1. a Si vacancy near the interface of SiO2 on Si(111), 1.5 Å into the Si from interface 2, at a site bonded to 4 Si: HISS (remark: one site in one model; the defect moves or rebonds away from this site; includes a wider rearrangement of the stack; the same calculation in HSE06 missed its lab check) E(+1/0) − EV, with EV of Si 0.21 eV